DFT results

compound  system  method  remark  result
single W adatom on the Cu(111) surface whose outermost layer is one-quarter Si  -  transition-state theory on RPBE with r2SCAN+rVV10's prefactor  not checked against measurements; functionals disagree on its spin; the added element's arrangement is assumed; the prefactor is assumed, and may be tenfold off  kex per path, adatom ↔ surface atom (T = 25 °C) 37000 s⁻¹; kex per path, adatom ↔ surface atom (T = 100 °C) 1.7e+06 s⁻¹; kex per path, adatom ↔ surface atom (T = 250 °C) 1.3e+08 s⁻¹; kex per path, adatom ↔ surface atom (T = 400 °C) 1.4e+09 s⁻¹
rutile TiO2 codoped with 1 Be_Ti and 1 W_Ti per 16 f.u.  lowest-energy config. found, stress = 0, SG P1, ideal rutile axes, a ≤ b  PBEsol on r2SCAN+rVV10 geometries  not checked against measurements; the rutile cell is partly reconstructed; the rutile cell can't hold a distortion that may lower it  site-averaged aa component of the Ti Born effective charge tensor 5.91 e; average Born dynamical charge of Ti along b 6.05 e; Born effective charge along c averaged over all Ti ions 7.14 e; site-averaged aa component of the W Born effective charge tensor 7.98 e; average Born dynamical charge of W along b 8.39 e; Born effective charge along c averaged over all W ions 6.92 e